- MnSb2Zr5 (I4/mcm, No. 140): DFT-r2SCAN shear modulus of elasticity 60.0 GPa, modulus of elasticity 153 GPa, ν 0.27, crystal density 7.27 g/cc, B 111 GPa, elastic anisotropy index Aᵁ 0.38
- C28H26Mn2N4O10 (P-1, No. 2): r2SCAN+rVV10 C11 33.5 GPa, C12 20.1 GPa, C13 17.4 GPa, C22 36.8 GPa, C23 21.2 GPa, C33 38.1 GPa
- AsSbTe3 (C2/m, No. 12): r2SCAN+rVV10 magnitude of e²qQ/h at the As site 81.2 MHz, highest nuclear quadrupole resonance frequency of arsenic 40.6 MHz
- Hf2NbRh (P4/mmm): DFT-r2SCAN bare intraband plasma frequency ħω_p 4.73 eV, minimum principal-axis bare plasma energy ħω_p,min 3.41 eV, lowest bulk plasmon energy 13.88 eV, negative of the ratio of the real to the imaginary part of the permittivity at 633 nm 0.38, solar absorptance of an opaque sample 36 %, visible light transmission (VLT) through a 10 nm film 28 %
- NTi2VZn (P4/mmm, No. 123): DFT-r2SCAN bare plasma frequency ωpl 1.14 eV, rms band velocity at the Fermi level 1.64 ×10⁵ m/s, ρ0λ product 65.7 ×10⁻¹⁶ Ω m², minimum unscreened plasma frequency 1.11 eV, largest intraband plasma frequency 1.21 eV, product of resistivity and electron mean free path along the most favourable axis 56.7 ×10⁻¹⁶ Ω m²
- K3O8RbSe2 (P-3m1, No. 164): DFT-r2SCAN O 2p electron count per atom (filled states) 5.0, DOS-weighted average of E − E_VBM over occupied O 2p states -1.64 eV
- Y12Al7As (I4/mcm): DFT-r2SCAN E_form -0.53 eV per atom
- La12Pd5In (Immm): DFT-r2SCAN La 5d electron count per atom (filled states) 2.1, barycentre of the filled part of the La 5d band referenced to the Fermi energy -1.48 eV, La 4f electron count per atom (filled states) 0.1, barycentre of the filled part of the La 4f band referenced to the Fermi energy -1.66 eV, Pd 4d electron count per atom (filled states) 9.2, barycentre of the filled part of the Pd 4d band referenced to the Fermi energy -3.63 eV
- Os4Al13 (C2/m): DFT-r2SCAN K0 160 GPa
- AlCl4Li (P21/c, No. 14): DFT-r2SCAN C11 30.7 GPa, C12 5.5 GPa, C13 7.6 GPa, C22 11.4 GPa, C23 4.8 GPa, C33 19.9 GPa
- BiHf3Pd12 (P4/mmm, No. 123): DFT-r2SCAN mean Bader atomic volume of hafnium 12.4 Å3, mean Bader atomic volume of palladium 16.8 Å3, mean Bader atomic volume of bismuth 19.4 Å3
- B4H16Hf (P-43m, No. 215): r2SCAN+rVV10 conduction-band effective mass 1.20 m_0